Computed values

The reaction Ga* + 3 F* + 2 Hacac(g) → GaF(acac)2(g) + 2 HF(g) at the added Ga atom (originally bonded to 6 F) on GaF3 (01-12) with one GaF3 unit added (2.01 nm² cell) was studied in rev-vdW-DF2//r²SCAN+rVV10 (remark: r2SCAN+rVV10 missed its lab check on which materials etch), where its energy change of the overall reaction per etched atom equals 1.32 eV.